crystal & symmetry & method & distance between nearest iron atoms [Å] & Fe–Pt nearest-neighbor distance [Å] \\
\hline
PtFe3 & Pm-3n & r²SCAN & 2.36 & 2.64 \\